Calculated properties

Task: estimate the HSE06 result for a neutral phosphorus-on-magnesium antisite (PMg) in MgAgP (space group No. 216) (24-atom host supercell) (remark: doubtful).
Answer: net spin moment of the cell 0.000 μB and largest spin moment on one atom 0.000 μB

Q: What does rev-vdW-DF2 give for HfZrMoS6 (space group No. 149)?
A: The volume is 20.1 Å³/atom.

Q: What does r2SCAN give for a cadmium dopant on a gold site (CdAu) in LaYAuSi3 (space group No. 69) (1-in-4 replacement)?
A: The density of states within about 0.4 eV of the Fermi level is 0.332 states/eV per atom.

Task: estimate the HSE06 result for an iron dopant on a cobalt site (FeCo) in TaIrCo4 (space group No. 216) (1-in-16 replacement) (remark: doubtful: it includes the strain energy of another functional's geometry).
Answer: substitution energy -0.66 eV

Task: estimate the optB88-vdW result for Ca4AsP7 (space group Cm).
Answer: density of states within about 0.4 eV of the Fermi level 0.193 states/eV per atom

Task: estimate the r2SCAN result for the (110) surface of PdCu4Zn5 (space group P4/mmm) (8.3 Å film) (remark: doubtful: the cells may differ in a second way, such as a distortion that only some of them made, so their differences needn't come from the stated change).
Answer: work function 4.72 eV

Task: estimate the r2SCAN+SOC result for a neutral vacancy on the carbon sublattice (VC) (site 6 of 7) in Hf4Nb2TiC7 (space group No. 44) (relative to the pure elements, supercell of 28 atoms) (remark: doubtful: it includes the strain energy of another functional's geometry).
Answer: defect formation energy 0.85 eV

Task: estimate the r2SCAN result for the (101) surface of Mg4AgGa5 (space group No. 123) (8.9-Å-thick slab).
Answer: mean distance to the nearest neighbour 2.744 Å, distance between the film's outermost nuclei 8.091 Å and shortest distance between two atoms 2.592 Å

Task: estimate the r2SCAN result for the (100) surface of Au2Ag3In2 (space group No. 12) (9.6-Å-thick slab).
Answer: mean distance to the nearest neighbour 2.839 Å, distance between the film's outermost nuclei 8.670 Å and shortest distance between two atoms 2.787 Å

Task: estimate the r2SCAN result for the (110) surface of KBaHgSb (space group No. 216) (8.7-Å-thick slab).
Answer: calculated smallest direct gap 0.694 eV

Q: What does SevenNet-0 (machine-learned potential) give for BaPb5HfO8 (space group No. 71)?
A: The volume is 19.1 Å³/atom.

Task: estimate the PBEsol result for K3H2F (space group No. 164).
Answer: bulk modulus 19 GPa

Q: What does HSE06 give for the (100) surface of BaMnAs2O8 (space group No. 12) (8.1-Å-thick slab) (remark: not the ground state)?
A: The ionization energy is 7.54 eV.

Q: What does HSE06 give for S substituting for O in H4CrO2Cl2 (space group C2/m) (1 in 6) (remark: not the ground state)?
A: The calculated widest gap near the Fermi level is 3.457 eV, the calculated gap between filled and empty levels is 3.457 eV, the net spin moment of the cell is 12 μB and the largest spin moment on one atom is 3.300 μB.

Q: What does rVV10 give for Ta5Te2 (space group I4/mmm)?
A: The energy of formation is -0.13 eV/atom.

Task: estimate the r2SCAN result for a neutral Bi vacancy in Li2MgCdBi2 (space group P-4m2) (24-atom cell, from the pure elements).
Answer: defect formation energy 2.55 eV

Task: estimate the PBEsol result for a lutetium dopant on a tellurium site (LuTe) in β-TeO3 (25% Lu substitution).
Answer: net spin moment of the cell 3 μB and largest spin moment on one atom 0.446 μB

Q: What does r2SCAN give for Zr6Fe7 (space group No. 166) (remark: doubtful: it includes the strain energy of another functional's geometry)?
A: The energy of formation is -0.05 eV/atom.

Q: What does optPBE-vdW give for Ti3MoCo2Si3 (space group No. 38)?
A: The calculated band gap is 0.00 eV.

Task: estimate the MS0 result for the (100) surface of ThAu2Si2 (space group No. 139) (6.5-Å-thick slab) (remark: doubtful: it includes the strain energy of another functional's geometry).
Answer: surface energy 1.27 J/m2

Q: What does MS2 give for ordered Ga0.5Al0.5Bi (space group No. 160) (remark: doubtful: the k-mesh, or the interpolation on it, may be too coarse)?
A: The density of states within about 0.4 eV of the Fermi level is 0.096 states/eV per atom.

Task: estimate the PBEsol result for AgCu4Al2 (space group No. 139).
Answer: calculated band gap 0.00 eV

Q: What does r2SCAN give for SrNi4Ga2 (space group No. 140)?
A: The lattice constant a is 7.527 Å, the lattice constant c is 7.371 Å, the density is 7.347 g/cm³, the mean distance to the nearest neighbour is 2.495 Å and the shortest distance between two atoms is 2.377 Å.

Q: What does r2SCAN give for the (11-20) surface of HfCu2 (space group P6/mmm) (12.7 Å film)?
A: The work function is 4.31 eV.